First-principles data

Formula, Space group, Method, Highest plasma frequency [eV], Ratio of the highest to the middle plasma frequency
NdMo6Te8, R-3, r2SCAN+rVV10, 1.48, 1.28